Simulation summary

1. a-GaZnO (Ga:Zn = 5:1), Ga atom (bonded to 4 O; 3.28 Å from the defect) at an O vacancy (charge 0; the missing O was bonded to 2 Ga and 1 Zn; nearest metals Ga at 1.6 Å, Ga at 1.7 Å, Zn at 2.6 Å, Ga at 3.0 Å and Ga at 3.3 Å): HSE06 on r2SCAN geometries (remark: such values missed their lab check; a learned potential made the glass) quadrupole coupling C_Q of ⁷¹Ga 19.1 MHz